DFT results

1. PtSe (space group P42/mmc), in the PtS lattice: MACE-MPA-0 (machine-learned potential) (remark: without LO-TO splitting) maximum zone-center phonon frequency (no LO-TO splitting) 330 cm⁻¹